Relaxed structures from a DFT study of an O vacancy near the interface of HfO2/SiO2 on Si(110)

They can include metastable forms and reference structures, such as a clean host or a free molecule. Learned potentials proposed many of the starting structures, and made any amorphous part.

A periodic cell (H4Hf34O129Si122, charge +1, net moment 1 μB), relaxed in r2SCAN:
289
Lattice="10.8885 0 0 0 11.549 0 -0.6497 0.8591 35.8661" pbc="T T T"
Si 2.405 5.844 0.142
Si 8.018 6.005 0.23
Si 6.717 7.982 0.237
Si 2.543 9.87 0.222
Si 6.764 3.959 0.307
Si 1.195 7.905 0.29
Si 7.923 10.036 0.313
Si 1.232 0.227 0.541
Si 6.518 0.373 0.515
Si 2.588 2.131 0.46
Si 8.111 2.058 0.511
Si 1.112 3.937 0.524
Si 3.943 5.964 2.051
Si 5.374 4.074 2.245
Si 9.349 5.981 2.231
Si 5.32 7.91 2.162
Si 3.907 9.804 2.188
Si 9.35 9.847 2.235
Si 10.746 7.911 2.26
Si 5.201 0.207 2.392
Si 10.769 0.174 2.428
Si 9.447 2.106 2.409
Si 3.956 2.183 2.35
Si 10.708 4.06 2.433
Si 2.622 5.988 4.092
Si 6.639 7.893 4.14
Si 6.665 0.187 4.233
Si 8.004 2.124 4.247
Si 2.572 2.164 4.238
Si 6.684 4.079 4.202
Si 8.034 6 4.178
Si 1.221 7.893 4.185
Si 2.597 9.797 4.166
Si 8.016 9.807 4.171
Si 1.278 0.191 4.266
Si 1.236 4.094 4.285
Si 5.313 0.204 6.149
Si 10.757 0.2 6.123
Si 3.97 2.144 6.124
Si 5.325 4.07 6.122
Si 3.947 5.982 6.078
Si 9.4 5.994 6.104
Si -0.11 7.898 6.129
Si 5.316 7.891 6.086
Si 3.969 9.814 6.099
Si 9.399 9.816 6.085
Si 9.405 2.137 6.154
Si 10.76 4.076 6.202
Si 1.265 0.199 7.992
Si 2.604 2.142 8.03
Si 6.699 4.064 8.047
Si 8.052 5.99 8.021
Si 6.672 7.893 8.009
Si 2.616 9.823 8.033
Si 8.025 9.817 7.995
Si 6.685 0.214 8.066
Si 8.061 2.138 8.092
Si 1.244 4.062 8.132
Si 2.618 5.975 8.057
Si 1.256 7.904 8.056
Si -0.128 11.718 9.847
Si 3.968 2.163 9.946
Si 9.448 5.991 9.914
Si 5.323 7.905 9.942
Si 9.395 9.82 9.893
Si 9.464 2.12 10.01
Si 5.361 4.052 9.988
Si 3.979 5.967 10.013
Si -0.095 7.916 9.983
Si 3.973 9.826 9.974
Si 5.313 11.766 9.985
Si -0.098 4.082 10.093
Si 2.439 2.184 11.741
Si 1.276 11.719 11.674
Si 6.857 3.994 11.835
Si 8.081 5.983 11.788
Si 6.746 7.905 11.807
Si 8.072 9.873 11.828
Si 1.281 7.896 11.92
Si 2.664 9.802 11.941
Si 6.66 11.76 11.912
Si 8.138 2.048 11.957
Si 2.67 6.011 12.005
Si 1.164 4.128 12.139
Si 3.917 2.175 13.467
Si 9.656 9.936 13.531
Si 0.079 0.345 13.621
Si 5.368 4 13.592
Si 9.291 6.034 13.763
Si -0.171 7.891 13.756
Si 5.203 11.814 13.783
Si 4.199 5.992 13.861
Si 5.696 8.021 13.887
Si 4.088 9.739 13.876
Si 9.386 2.02 13.993
Si 10.556 4.101 14.13
O 1.415 0.575 14.601
H 8.325 6.134 14.892
O 7.002 8.408 14.869
H 5.888 0.64 15.029
O 3.124 2.539 15.176
O 3.417 5.334 15.227
O 0.565 7.911 15.25
O 8.507 1.636 15.34
O 5.498 3.748 15.28
O 3.272 9.418 15.281
O 0.26 4.261 15.695
Si 2.194 1.246 15.824
Si 3.993 3.957 15.887
O 7.48 10.795 15.937
Si 7.695 9.199 16.134
O 9.34 9.022 16.385
Si 0.08 8.803 16.506
O 3.214 11.732 16.461
Si 8.007 0.666 16.55
Si 2.785 10.159 16.627
O 1.138 10.063 16.657
O 1.135 1.633 16.934
Si -0.169 4.5 17.241
O 9.368 5.397 17.349
O 6.818 1.421 17.363
O 3.81 3.839 17.434
O 6.882 8.641 17.399
O 9.188 11.835 17.595
O 0.369 8.047 17.895
O 3.584 9.625 17.92
O 10.42 3.126 18.062
O 1.004 5.232 18.082
Si 0.665 2.035 18.426
O 7.026 6.068 18.627
Si 8.614 5.918 18.671
Si 6.64 1.884 18.923
O 9.037 7.483 19.034
O 2.015 2.469 19.216
O 7.34 3.297 19.224
Si -0.315 8.001 19.343
Hf 6.754 8.157 19.276
O 5.091 2.051 19.387
Hf 3.779 3.627 19.426
Si 4.041 9.455 19.476
Hf 9.327 11.222 19.468
O 0.144 0.971 19.566
O 4.545 7.881 19.643
Si 1.227 5.458 19.691
O 7.968 9.726 19.719
O 7.436 0.738 19.815
O 2.802 5.52 19.946
O 5.514 10.043 19.953
O 8.98 5.159 20.067
O -0.361 9.453 20.072
O 0.508 6.868 20.153
O 2.87 10.075 20.368
O 5.038 4.876 20.453
O 0.541 4.269 20.555
Hf 6.982 4.639 20.641
O 6.633 6.833 20.977
Hf 1.698 1.533 21.233
O 3.268 2.879 21.26
Hf 6.926 10.842 21.301
Hf 4.332 6.649 21.379
O 9.033 11.39 21.496
Hf 10.038 4.771 21.903
O 6.342 3.068 21.951
O 2.952 8.014 22.028
O 9.476 7.499 22.122
O 0.685 11.289 22.06
O 3.142 0.555 22.235
Hf 9.923 9.479 22.224
O 7.647 9.264 22.349
Hf 2.404 10.051 22.312
Hf 4.644 2.101 22.451
O 7.973 5.086 22.502
O 5.661 11.798 22.521
O 9.407 2.97 22.634
O 3.286 5.626 22.822
Hf 7.626 7.204 22.771
O 0.967 2.262 22.892
O 0.441 5.601 23.022
O 0.838 8.848 23.049
O 5.502 7.404 23.09
Hf 10.061 0.956 23.251
Hf 1.697 7.024 23.48
Hf 7.55 3.024 23.641
O 8.185 1.149 23.906
O 3.584 3.049 23.895
O 3.755 9.957 23.864
O 9.6 10.53 23.862
O 5.862 4.742 24.414
O 5.795 1.913 24.49
Hf 3.898 4.959 24.611
Hf 4.983 11.527 24.583
O 8.218 6.856 24.741
Hf 4.874 8.42 24.676
O 6.311 10.002 24.665
Hf 1.857 2.326 24.836
O 3.255 7.145 24.862
O 0.135 1.122 25.026
O 3.154 0.762 25.293
O 1.95 4.321 25.37
O 0.605 6.812 25.383
Hf 8.259 10.456 25.489
O 7.821 3.515 25.584
Hf 7.074 5.46 25.984
O 5.761 7.062 26.047
O 9.828 9.27 26.03
Hf 9.732 7.37 26.104
O 8.799 11.993 26.499
Hf 6.314 2.34 26.607
O 5.464 11.831 26.574
O 3.771 5.47 26.718
O 4.504 9.281 26.667
O 1.536 2.009 26.923
Hf 1.618 5.692 26.893
O 7.396 9.618 27.101
Hf -0.165 12.031 27.051
O 4.31 2.541 27.159
O 6.096 4.301 27.304
O 8.523 6.122 27.287
Hf 3.197 0.762 27.407
O 1.665 10.822 27.397
Hf 4.386 7.37 27.541
O 0.047 4.606 27.606
O 2.39 7.586 27.658
O -0.148 7.34 27.953
Hf 5.791 10.174 27.962
Hf 1.026 9.036 28.271
O 6.786 1.901 28.44
Hf 4.327 4.178 28.403
O -0.498 1.709 28.493
O 2.378 4.507 28.508
O 10.277 10.398 28.477
Hf 0.951 3.007 28.763
Hf 9.683 5.67 28.969
O 5.371 8.499 28.996
O 4.312 11.446 28.952
O 4.831 6.049 29.069
O 2.567 1.769 29.265
O 7.895 11.385 29.407
Si 7.249 1.271 29.84
O 8.156 4.67 29.755
Si 9.303 10.635 29.758
O 0.111 4.379 30.137
O 1.618 8.974 30.093
O 4.598 3.292 30.299
O 8.796 9.226 30.274
Hf 4.06 1.127 30.562
O 8.311 2.216 30.586
O 9.676 6.848 30.564
Hf 5.287 7.176 30.697
O 6 0.967 30.811
O 10.186 11.445 30.834
Si 8.104 3.753 31.077
O 7.138 7.424 31.212
Si 8.67 7.922 31.202
O 3.905 8.386 31.347
O 0.34 2.292 31.501
Si 2.31 8.458 31.482
Si -0.018 3.883 31.69
Si 5.116 4.013 31.71
O 4.727 5.555 31.748
O 6.714 3.872 31.88
O 1.742 6.986 31.859
Si -0.319 0.881 32.038
O 9.327 4.081 32.118
O 3.259 11.702 32.062
O 1.053 4.604 32.661
O 9.045 8.404 32.703
O 1.926 9.455 32.686
O 4.377 3.035 32.799
O 9.242 1.167 32.904
O 0.799 11.759 32.969
Si 1.254 6.155 33.147
Si 2.215 10.997 33.08
O -0.209 6.609 33.632
Si 9.583 7.706 34.037
Si 4.345 3.026 34.431
O 2.255 6.38 34.426
Si 8.977 1.17 34.486
O 2.686 10.982 34.643
O 8.395 6.928 34.812
O 8.172 2.51 34.927
O 2.803 3.049 34.914
O 5.115 4.381 34.913
H 5.15 8.823 34.922
O 8.2 11.343 34.877
O 5.037 1.668 34.998
O -0.619 8.835 34.974
O -0.469 1.249 35.172
H -0.492 4.62 35.259

A periodic cell (H4Hf34O129Si122), relaxed in r2SCAN:
289
Lattice="10.8885 0 0 0 11.549 0 -0.6497 0.8591 35.8661" pbc="T T T"
Si 2.398 5.846 0.164
Si 2.541 9.86 0.245
Si 6.755 3.954 0.337
Si 8.016 5.992 0.262
Si 1.178 7.904 0.313
Si 6.706 7.967 0.251
Si 7.901 10.028 0.332
Si 6.493 0.367 0.517
Si 8.096 2.042 0.513
Si 2.583 2.128 0.458
Si 1.102 3.933 0.525
Si 1.227 0.22 0.557
Si 3.922 5.955 2.076
Si 5.301 7.901 2.175
Si 3.881 9.794 2.221
Si 5.352 4.062 2.267
Si 9.331 5.971 2.262
Si 10.721 7.907 2.279
Si 9.325 9.844 2.265
Si 5.177 0.198 2.396
Si 9.43 2.091 2.414
Si 3.928 2.173 2.367
Si 10.691 4.047 2.434
Si 10.761 0.163 2.451
Si 2.587 5.978 4.111
Si 6.635 0.177 4.24
Si 6.657 4.064 4.225
Si 8.005 5.988 4.204
Si 1.184 7.883 4.208
Si 6.613 7.885 4.154
Si 2.563 9.787 4.199
Si 7.991 9.8 4.209
Si 1.241 0.178 4.309
Si 7.981 2.11 4.258
Si 2.539 2.15 4.262
Si 1.201 4.081 4.298
Si 5.276 0.191 6.149
Si 5.284 4.055 6.138
Si 3.91 5.971 6.093
Si 9.354 5.981 6.14
Si 5.276 7.884 6.09
Si 3.93 9.806 6.131
Si 9.356 9.803 6.147
Si 10.72 0.185 6.173
Si 3.93 2.128 6.154
Si 9.362 2.121 6.181
Si 10.718 4.059 6.213
Si 10.738 7.886 6.153
Si 7.984 5.978 8.049
Si 6.605 7.884 8.022
Si 6.627 0.196 8.071
Si 2.572 2.123 8.075
Si 7.998 2.121 8.112
Si 1.205 4.04 8.133
Si 6.633 4.044 8.071
Si 2.574 5.954 8.067
Si 1.224 7.896 8.069
Si 2.582 9.815 8.077
Si 7.973 9.803 8.071
Si 1.222 11.734 8.052
Si 9.413 5.992 9.914
Si 5.235 7.875 9.938
Si 10.701 11.718 9.906
Si 3.89 2.129 10.027
Si 9.404 2.112 10.024
Si 5.312 4.021 10.025
Si 3.908 5.922 10.034
Si -0.141 7.915 9.979
Si 9.343 9.811 9.992
Si 5.265 11.745 9.989
Si -0.166 4.066 10.063
Si 3.904 9.821 10.05
Si 6.702 7.852 11.747
Si 2.352 2.162 11.847
Si 6.87 4.016 11.831
Si 8.113 5.993 11.826
Si 1.108 11.723 11.815
Si 1.222 7.871 11.9
Si 8.006 9.804 11.95
Si 6.654 11.762 11.874
Si 8.114 2.039 11.997
Si 2.54 5.951 11.993
Si 2.517 9.834 12.002
Si 1.029 4.072 12.114
Si 5.371 4.095 13.539
Si 5.13 0.443 13.627
Si 3.815 2.355 13.586
Si 5.412 7.987 13.651
Si 4.072 6.011 13.803
Si 9.313 6.015 13.84
Si 4.127 9.894 13.76
Si -0.184 11.644 13.757
Si -0.032 7.813 13.86
Si 9.447 9.65 13.856
Si 9.232 1.89 14.136
Si 10.457 3.991 14.13
O 1.116 11.587 14.809
H 5.861 0.75 14.859
H 8.306 6.19 14.925
O 6.454 8.336 14.873
O 3.221 2.829 15.088
O 5.602 3.932 15.213
O 0.934 7.947 15.186
O 3.501 5.495 15.294
O 8.233 1.492 15.418
O 8.773 9.402 15.353
O 3.998 9.607 15.421
O 0.318 4.227 15.614
Si 4.07 4.038 15.841
Si 7.261 9.25 15.924
O 6.802 10.806 16.112
Si 1.619 11.562 16.305
O 3.212 11.899 16.52
Si 7.597 0.591 16.633
Si 1.527 8.046 16.747
O 1.9 9.984 16.846
Si 3.574 10.315 16.779
Si -0.08 4.42 17.158
O 0.612 0.764 17.252
O 7.082 8.513 17.332
O 4.005 3.907 17.43
O 9.466 5.316 17.353
O 6.515 1.422 17.534
O 0.093 8.36 17.612
O 8.771 11.647 17.644
O 10.471 3.007 17.861
O 1.104 5.134 18
O 4.403 10.022 18.108
Si 0.496 1.831 18.444
O 7.097 5.894 18.609
Si 8.693 5.787 18.673
O 1.94 2.27 19.036
O 9.037 7.387 19.002
Si 6.511 1.812 19.116
Si 10.533 8.095 19.114
Hf 6.852 7.93 19.162
O 7.338 3.161 19.343
Hf 3.642 3.726 19.352
Hf 9.108 11.14 19.51
Si 1.25 5.552 19.585
O 4.768 7.947 19.626
O -0.16 1.058 19.733
Si 4.178 9.505 19.651
O 5.004 2.08 19.753
O 2.831 5.596 19.864
O 0.577 7.005 19.87
O 7.69 9.623 19.868
O 7.24 0.612 19.977
O 10.357 9.461 19.988
O 9.01 5.051 20.083
O 2.681 9.801 20.131
O 0.566 4.385 20.47
O 5.034 4.803 20.451
Hf 7.008 4.57 20.697
O 5.181 10.159 20.735
O 6.694 6.733 20.988
Hf 1.605 1.488 21.112
O 2.999 2.98 21.151
Hf 4.472 6.647 21.391
O 9.007 11.288 21.544
Hf 6.887 10.754 21.596
O 3.173 12.043 21.805
Hf 10.094 4.697 21.922
Hf 4.592 2.119 21.99
O 6.382 3.086 22.045
O 3.078 7.973 22.005
O 0.719 11.218 22.011
O 9.542 7.42 22.084
Hf 2.476 10.01 22.147
Hf 9.977 9.417 22.217
O 8.062 5.032 22.518
O 7.785 9.194 22.57
O 5.664 12.018 22.625
O 9.447 2.895 22.672
O 3.417 5.583 22.787
Hf 7.721 7.123 22.805
O 1.011 2.188 22.856
O 0.935 8.786 22.944
O 0.54 5.557 22.985
O 5.596 7.415 23.083
Hf 10.129 0.885 23.236
Hf 1.789 6.992 23.452
O 3.754 2.899 23.732
Hf 7.58 2.935 23.733
O 3.789 10.025 23.755
O 8.238 1.004 23.907
O 9.768 10.486 23.881
O 5.983 4.703 24.436
Hf 4.016 4.841 24.53
Hf 4.887 8.499 24.615
O 6.3 10.132 24.614
Hf 4.982 11.686 24.578
O 8.337 6.756 24.748
O 6.042 1.897 24.781
Hf 1.909 2.298 24.757
O 3.337 7.132 24.828
O 0.189 1.135 25.016
O 3.14 0.77 25.262
O 2.078 4.285 25.272
O 0.684 6.816 25.359
Hf 8.287 10.544 25.412
O 7.963 3.537 25.634
Hf 7.156 5.461 26.008
O 5.866 7.093 25.992
O 9.752 9.246 26.017
Hf 9.802 7.36 26.119
O 8.866 12.035 26.498
O 3.89 5.423 26.645
O 4.518 9.249 26.599
O 5.299 11.817 26.636
Hf 6.453 2.354 26.728
Hf 1.744 5.681 26.805
O 1.599 2.048 26.889
O 7.379 9.798 27.059
Hf -0.106 12.065 27.053
O 4.402 2.57 27.173
O 8.583 6.152 27.326
Hf 3.263 0.797 27.412
O 6.229 4.289 27.388
O 1.742 10.842 27.38
Hf 4.462 7.345 27.457
O 0.141 4.663 27.565
O 2.451 7.555 27.603
Hf 5.746 10.203 27.919
O -0.115 7.409 27.982
Hf 1.12 9.045 28.26
Hf 4.399 4.181 28.412
O 6.806 1.698 28.529
O -0.428 1.751 28.492
O 2.459 4.557 28.472
O -0.508 10.447 28.473
Hf 1.037 3.044 28.705
O 5.363 8.503 28.941
Hf 9.771 5.676 28.973
O 4.9 6.061 29.025
O 4.308 11.44 29.012
O 2.637 1.831 29.261
O 8.017 11.311 29.609
O 8.253 4.627 29.726
Si 9.473 10.632 29.813
Si 7.303 1.178 29.96
O 0.193 4.345 30.13
O 1.724 8.972 30.075
O 4.683 3.294 30.304
O 9.125 9.166 30.295
Hf 4.107 1.14 30.591
O 8.346 2.195 30.634
O 9.748 6.753 30.637
Hf 5.347 7.21 30.638
O 6.033 0.917 30.919
O -0.515 11.456 30.868
Si 8.17 3.747 31.072
O 7.214 7.495 31.067
Si 8.77 7.894 31.198
O 3.983 8.4 31.368
Si 2.388 8.48 31.487
O 0.412 2.299 31.61
Si 0.049 3.888 31.697
Si 5.184 4.04 31.707
O 4.806 5.585 31.708
O 6.783 3.904 31.878
O 1.796 7.024 31.884
Si -0.242 0.884 32.109
O 9.389 4.086 32.111
O 3.28 11.76 32.109
O 1.107 4.641 32.659
O 9.009 8.351 32.734
O 1.982 9.492 32.67
O 4.419 3.083 32.8
O 9.27 1.114 32.922
Si 2.266 11.015 33.128
O 0.843 11.771 33.09
Si 1.289 6.185 33.16
O -0.18 6.621 33.645
Si 9.584 7.683 34.066
Si 4.349 3.045 34.432
Si 8.959 1.151 34.498
O 2.274 6.404 34.453
O 2.74 10.944 34.69
O 8.136 2.49 34.914
O 2.804 3.055 34.911
O 5.109 4.397 34.934
O 8.418 6.89 34.86
H 5.15 8.802 34.928
O 8.182 11.326 34.895
O 5.031 1.678 34.991
O -0.63 8.832 34.988
O -0.509 1.26 35.224
H -0.495 4.617 35.254

A periodic cell (H4Hf34O129Si122, charge +2), relaxed in r2SCAN:
289
Lattice="10.8885 0 0 0 11.549 0 -0.6497 0.8591 35.8661" pbc="T T T"
Si 2.379 5.83 0.157
Si 7.998 5.979 0.225
Si 6.681 7.948 0.236
Si 2.526 9.848 0.237
Si 6.739 3.937 0.312
Si 1.169 7.891 0.306
Si 7.878 10.006 0.315
Si 2.56 2.109 0.436
Si 1.206 0.201 0.549
Si 6.475 0.345 0.506
Si 8.074 2.023 0.501
Si 1.082 3.916 0.508
Si 3.904 5.933 2.066
Si 5.333 4.041 2.247
Si 9.31 5.949 2.234
Si 5.281 7.878 2.166
Si 3.867 9.772 2.208
Si 3.909 2.153 2.345
Si 10.699 7.885 2.263
Si 9.302 9.819 2.25
Si 10.732 0.141 2.437
Si 5.156 0.178 2.385
Si 9.408 2.071 2.402
Si 10.668 4.026 2.418
Si 2.564 5.953 4.094
Si 6.592 7.858 4.145
Si 6.614 0.153 4.228
Si 2.514 2.125 4.234
Si 7.957 2.087 4.242
Si 6.634 4.039 4.207
Si 7.982 5.961 4.179
Si 1.162 7.857 4.189
Si 2.538 9.761 4.175
Si 7.966 9.774 4.195
Si 1.219 0.152 4.287
Si 1.18 4.056 4.28
Si 5.248 0.16 6.133
Si 10.693 0.156 6.147
Si 3.904 2.098 6.124
Si 5.253 4.026 6.118
Si 3.884 5.942 6.076
Si 9.33 5.95 6.115
Si 5.248 7.853 6.081
Si 10.71 7.855 6.128
Si 3.903 9.775 6.104
Si 9.332 9.774 6.132
Si 9.342 2.094 6.159
Si 10.695 4.033 6.194
Si 2.535 2.091 8.037
Si 6.607 4.01 8.048
Si 7.954 5.942 8.021
Si 6.579 7.849 8.014
Si 1.192 7.859 8.043
Si 2.55 9.78 8.042
Si 1.19 11.699 8.027
Si 7.972 2.092 8.084
Si 1.178 4.015 8.12
Si 2.552 5.926 8.053
Si 7.94 9.766 8.053
Si 6.605 11.715 8.053
Si 9.354 5.943 9.903
Si 10.699 7.863 9.943
Si 10.642 11.673 9.862
Si 3.87 2.096 9.975
Si 9.364 2.079 10.001
Si 5.287 3.986 10.006
Si 10.685 4.033 10.049
Si 3.903 5.897 10.015
Si 5.233 7.852 9.95
Si 3.89 9.787 9.995
Si 9.301 9.764 9.98
Si 5.246 11.712 9.972
Si 2.257 2.111 11.735
Si 8.038 5.949 11.816
Si 1.229 7.827 11.823
Si 6.664 7.834 11.808
Si 1.054 11.657 11.754
Si 6.807 3.95 11.851
Si 2.496 9.798 11.917
Si 6.63 11.721 11.871
Si 8.095 1.998 11.987
Si 2.537 5.902 11.969
Si 8.003 9.795 11.973
Si 0.997 4.056 12.105
Si 3.786 2.179 13.388
Si 5.267 3.973 13.552
Si 5.107 11.847 13.639
Si -0.127 7.817 13.684
Si 5.384 7.942 13.741
Si 3.996 9.788 13.739
Si 4.022 5.913 13.822
Si 9.259 6.006 13.807
Si -0.052 11.735 13.802
Si 9.477 9.723 13.889
Si 9.245 1.908 14.102
Si 10.425 4.007 14.126
O 1.391 0.352 14.688
H 5.73 0.693 14.907
H 8.298 6.235 14.923
O 6.403 8.395 14.955
O 3.006 2.521 15.13
O 0.844 8.017 15.128
O 5.412 3.686 15.226
O 3.327 5.279 15.251
O 3.576 9.522 15.345
O 8.243 1.547 15.378
O 8.842 9.314 15.39
O 0.206 4.231 15.649
Si 2.171 1.196 15.813
Si 3.93 3.89 15.875
Si 7.302 9.265 15.979
O 6.919 10.845 16.066
Si 0.814 8.698 16.524
O 3.347 11.878 16.496
Si 7.683 0.634 16.621
Si 3.333 10.284 16.727
O 1.06 1.512 16.9
O 1.76 9.832 17.05
Si -0.213 4.509 17.184
O 9.315 5.385 17.337
O 3.831 3.72 17.427
O 7.11 8.591 17.408
O 6.597 1.447 17.525
O -0.141 8.214 17.639
O 8.92 11.704 17.562
O 0.97 5.325 17.928
O 10.423 3.141 18.015
O 4.234 9.872 17.974
Si 0.64 2.025 18.373
Si 8.582 5.856 18.69
O 7 6.038 18.653
Si 6.56 1.886 19.102
O 1.992 2.467 19.134
O 8.986 7.424 19.124
O 7.268 3.307 19.28
Hf 6.821 8.115 19.287
Si 10.466 8.091 19.265
Hf 3.71 3.748 19.439
O 0.078 0.971 19.492
Si 1.235 5.572 19.535
Hf 9.242 11.24 19.465
O 4.666 7.88 19.607
Si 4.205 9.473 19.573
O 2.817 5.57 19.736
O 5.059 2.071 19.771
O 7.941 9.721 19.822
O 7.395 0.736 19.929
O 0.641 7.063 19.871
O 10.507 9.53 19.97
O 8.976 5.094 20.066
O 2.832 9.944 20.217
O 5.528 10.019 20.35
O 0.541 4.444 20.441
O 5.032 4.897 20.54
Hf 7 4.652 20.725
O 6.719 6.853 21.016
Hf 1.674 1.509 21.133
O 3.091 3.006 21.209
Hf 4.513 6.735 21.477
Hf 7.013 10.845 21.51
O 9.108 11.396 21.508
O 3.219 0.536 21.882
Hf 10.098 4.767 21.912
O 6.432 3.115 22.027
O 9.577 7.518 22.047
O 3.089 8.04 22.027
O 0.752 11.263 22.009
Hf 4.655 2.14 22.092
Hf 10.037 9.515 22.228
Hf 2.504 10.054 22.226
O 8.076 5.122 22.521
O 7.814 9.29 22.517
O 5.7 11.95 22.563
O 9.49 2.978 22.67
O 3.415 5.644 22.809
Hf 7.77 7.216 22.821
O 1.053 2.222 22.851
O 0.546 5.618 22.971
O 0.957 8.844 22.994
O 5.637 7.469 23.121
Hf 10.156 0.962 23.262
Hf 1.8 7.031 23.488
Hf 7.615 3.003 23.733
O 3.773 2.96 23.767
O 3.838 10.049 23.785
O 8.262 1.093 23.867
O 9.771 10.55 23.88
O 5.997 4.745 24.433
Hf 4.03 4.905 24.569
Hf 5.049 11.683 24.602
O 6.042 1.929 24.71
Hf 4.931 8.523 24.688
O 6.354 10.126 24.658
Hf 1.956 2.329 24.789
O 8.355 6.835 24.753
O 3.367 7.172 24.844
O 0.223 1.176 25.024
O 3.202 0.788 25.269
O 2.095 4.318 25.296
O 0.712 6.831 25.364
Hf 8.327 10.518 25.468
O 7.974 3.565 25.638
Hf 7.174 5.491 26.022
O 5.879 7.116 26.027
O 9.841 9.273 26.02
Hf 9.839 7.381 26.134
O 8.89 12.046 26.488
O 4.562 9.29 26.65
O 5.399 11.846 26.642
Hf 6.453 2.374 26.707
O 3.899 5.463 26.671
O 1.634 2.054 26.899
Hf 1.754 5.707 26.852
O 7.436 9.748 27.093
Hf -0.072 12.075 27.06
O 4.414 2.589 27.159
O 8.612 6.164 27.32
Hf 3.298 0.804 27.425
O 6.229 4.32 27.368
O 1.761 10.862 27.395
Hf 4.484 7.375 27.511
O 0.16 4.661 27.58
O 2.479 7.587 27.629
O -0.067 7.396 27.975
Hf 5.82 10.217 27.977
Hf 1.131 9.066 28.276
Hf 4.42 4.193 28.422
O -0.403 1.754 28.494
O 6.823 1.804 28.526
O 2.479 4.563 28.49
O -0.511 10.448 28.469
Hf 1.056 3.051 28.726
Hf 9.781 5.674 28.987
O 5.412 8.521 28.981
O 4.351 11.459 29.009
O 4.912 6.071 29.054
O 2.661 1.829 29.262
O 7.984 11.346 29.524
O 8.256 4.645 29.741
Si 9.429 10.638 29.783
Si 7.309 1.222 29.94
O 0.199 4.35 30.14
O 1.717 8.985 30.092
O 4.69 3.304 30.304
O 9.019 9.184 30.256
Hf 4.118 1.15 30.609
O 8.367 2.207 30.632
O 9.764 6.795 30.613
Hf 5.352 7.2 30.684
O 6.049 0.94 30.904
O 10.315 11.451 30.854
Si 8.175 3.756 31.084
O 7.218 7.455 31.124
Si 8.762 7.909 31.192
O 3.978 8.399 31.373
Si 2.383 8.475 31.499
O 0.397 2.289 31.595
Si 0.05 3.88 31.706
Si 5.186 4.034 31.718
O 4.8 5.576 31.741
O 6.785 3.899 31.886
O 1.794 7.014 31.882
Si -0.267 0.875 32.092
O 9.393 4.096 32.121
O 3.278 11.749 32.106
O 1.109 4.628 32.667
O 9.048 8.385 32.713
O 1.981 9.478 32.689
O 4.415 3.05 32.786
O 9.253 1.11 32.914
Si 2.254 11.01 33.121
O 0.826 11.755 33.059
Si 1.285 6.177 33.158
O -0.185 6.615 33.643
Si 9.582 7.688 34.048
Si 4.329 3.016 34.419
Si 8.941 1.13 34.488
O 2.268 6.394 34.454
O 2.72 10.956 34.687
O 8.395 6.901 34.821
O 8.123 2.47 34.911
O 2.783 3.029 34.892
O 5.087 4.371 34.92
H 5.111 8.787 34.925
O 8.16 11.306 34.883
O 5.009 1.652 34.985
O 10.247 8.826 34.991
O -0.527 1.226 35.214
H -0.523 4.606 35.244
